First-principles data

| Formula | Space group | Functional | Result |
|---|---|---|---|
| rhombohedral Ba₃Y₄O₉ | R32, No. 155 | r²SCAN | electronic permittivity 3.90; refractive index 1.98; birefringence 0.023; reflectance below the gap 0.107; electronic polarisability 32.0 Å³ per formula unit; highest polar longitudinal frequency 664 cm-1 |
| cubic NiAlCr₄S₈ | F4̄3m, No. 216 | r2SCAN and HSE06 | electronic permittivity 8.55; ionic permittivity 2.12; refractive index 2.92; birefringence 0.000; reflectance below the gap 0.240; electronic polarisability 41.3 Å³ per formula unit |
| tetragonal CrGeNbO₆ | P4₂nm, No. 102 | HSE | electronic permittivity 4.95; refractive index 2.22; birefringence 0.152; reflectance below the gap 0.144; electronic polarisability 12.6 Å³ per formula unit |
| RuAsTe | P21/c | r²SCAN | electronic permittivity 18.1; ionic permittivity 7.54; refractive index 4.25; birefringence 0.441; reflectance below the gap 0.383; electronic polarisability 12.1 Å³ per formula unit |
| monoclinic CaFeTaO₅ | C2/c, No. 15 | HSE | electronic permittivity 4.12; refractive index 2.03; birefringence 0.073; reflectance below the gap 0.116; electronic polarisability 12.9 Å³ per formula unit |
| hexagonal SrGaSbO | P6₃mc, No. 186 | r²SCAN | electronic permittivity 8.09; ionic permittivity 5.24; refractive index 2.84; birefringence 0.831; reflectance below the gap 0.230; electronic polarisability 15.9 Å³ per formula unit |
| Mg2SnO4 | P4122 | HSE | electronic permittivity 3.16; refractive index 1.78; birefringence 0.001; reflectance below the gap 0.078; electronic polarisability 8.05 Å³ per formula unit |
| cubic CuCo₄InSe₈ | F4̄3m, No. 216 | r²SCAN | electronic permittivity 16.9; ionic permittivity 0.67; refractive index 4.11; birefringence 0.000; reflectance below the gap 0.371; electronic polarisability 53.5 Å³ per formula unit |
| tetragonal Hg₂Cd₃SeS₄ | I4̄m2, No. 119 | r2SCAN and r2SCAN+rVV10 | electronic permittivity 7.54; ionic permittivity 6.27; refractive index 2.75; birefringence 0.135; reflectance below the gap 0.217; electronic polarisability 42.4 Å³ per formula unit |
| monoclinic holmium oxysulfate | C2/c, No. 15 | HSE | electronic permittivity 3.39; refractive index 1.84; birefringence 0.073; reflectance below the gap 0.088; electronic polarisability 11.0 Å³ per formula unit |
| Al2MoF9 | P-3m1 | HSE | electronic permittivity 1.98; refractive index 1.41; birefringence 0.006; reflectance below the gap 0.029; electronic polarisability 9.47 Å³ per formula unit |
| hexagonal Cu₃Ta₇O₁₉ | P6₃/m, No. 176 | r²SCAN | electronic permittivity 6.07; ionic permittivity 50.6; refractive index 2.46; birefringence 0.078; reflectance below the gap 0.179; electronic polarisability 50.9 Å³ per formula unit |
| monoclinic K₄Be₃O₅ | C2/c, No. 15 | r²SCAN | electronic permittivity 2.56; ionic permittivity 5.19; refractive index 1.60; birefringence 0.014; reflectance below the gap 0.053; electronic polarisability 14.3 Å³ per formula unit |
| rhombohedral germanium(IV) sulfate | R3, No. 146 | r²SCAN | electronic permittivity 2.74; ionic permittivity 4.14; refractive index 1.66; birefringence 0.016; reflectance below the gap 0.061; electronic polarisability 11.7 Å³ per formula unit |
| K2MoOCl5 | Pnma | r2SCAN+U+rVV10 and HSE06 | electronic permittivity 2.96; ionic permittivity 3.76; refractive index 1.72; birefringence 0.043; reflectance below the gap 0.070; electronic polarisability 20.7 Å³ per formula unit |
| Rb2Te | P63/mmc | HSE | electronic permittivity 3.99; refractive index 2.00; birefringence 0.028; reflectance below the gap 0.111; electronic polarisability 14.7 Å³ per formula unit |